{"formula": "Ce2 Cl2 Ge1", "sg": "#164", "case": "at 8 gigapascals", "xc": "rev-vdW-DF2", "V/N [Å³/atom]": 23.6}
{"formula": "CdZnTe2", "sg": "R3m", "xc": "PBEsol", "calculated smallest valence-to-conduction band gap at the same k-point [eV]": 0.743}
{"formula": "Ga1 V1 Zn1", "sg": "#194", "case": "at 1.5 gigapascals", "xc": "OFR2", "net magnetic moment μ [μB/atom]": 0.40}
{"formula": "Ca2 Cl2 Hg1 O2", "sg": "#12", "xc": "r2SCAN", "harmonic average of the effective mass of holes over crystal directions [m_0]": 1.625}
{"formula": "Mg5 S4 Se1 Te1 Zn1", "sg": "#6", "xc": "r2SCAN", "Mg-site bond length averaged over the 4 nearest neighbours [Å]": 2.517}
{"formula": "Na1 Rb1 Te2 Zn1", "sg": "#15", "xc": "HSE06", "density [g/cm³]": 3.955, "average nearest-neighbour interatomic distance [Å]": 2.954, "a-axis lattice constant [Å]": 9.454, "b lattice parameter [Å]": 12.70, "lattice parameter c [Å]": 7.373, "lattice angle β of the conventional cell [deg]": 125.5}
{"formula": "NaLi2WF6", "sg": "R-3", "xc": "r2SCAN", "remark": "doubtful: a missing or small moment may come from starting with too little spin, or none", "density [g/cm³]": 4.676, "average nearest-neighbour interatomic distance [Å]": 1.958, "a-axis lattice constant [Å]": 5.191, "lattice parameter c [Å]": 15.28, "W-site bond length averaged over the 6 nearest neighbours [Å]": 2.068}
{"formula": "Al2 Ni3 Pd1 Zr2", "sg": "#156", "xc": "PET-OMat-S (machine-learned potential)", "V/N [Å³/atom]": 15.4}
{"formula": "Hf1 Nb1 S4", "sg": "#164", "case": "+2.4% strain along the [1-100] axis, no transverse cell relaxation", "xc": "MS1", "calculated band gap [eV]": 0.00}
{"formula": "CuRh2S4", "sg": "Fd-3m", "case": "on the lattice of CuRh2Se4", "xc": "r2SCAN", "average nearest-neighbour interatomic distance [Å]": 2.450, "S-site bond length averaged over the 4 nearest neighbours [Å]": 2.453}
{"formula": "Be1 Mg2 S1 Se2", "sg": "#44", "xc": "HSE06", "calculated band gap [eV]": 3.77}
{"formula": "Sn3MoSe2Te6", "sg": "P3m1", "xc": "HSE06", "calculated band gap [eV]": 0.00}
{"formula": "hexagonal ZnSe", "case": "uniaxial [11-20] strain of +3%", "xc": "r²SCANh", "calculated band gap [eV]": 2.34, "experimental value": "unstrained ZnSe (wurtzite, P63mc): band gap 2.83 eV (300 K, direct)"}
{"formula": "In2 Pu1", "sg": "#227", "xc": "PBEsol", "V/N [Å³/atom]": 24.5}
{"formula": "Sb2 U1", "sg": "#129", "xc": "PBEsol", "a-axis lattice constant [Å]": 4.254, "lattice parameter c [Å]": 8.511, "density [g/cm³]": 10.39, "average nearest-neighbour interatomic distance [Å]": 3.050, "experimental value": "a = 4.27, c = 8.75 Å (Fe2As type, x-ray diffraction), density 10.04 g/cm³ (tetragonal)"}
{"formula": "Al2 Ca1 O6 Si1", "sg": "#9", "xc": "HSEsol", "calculated smallest valence-to-conduction band gap at the same k-point [eV]": 6.611}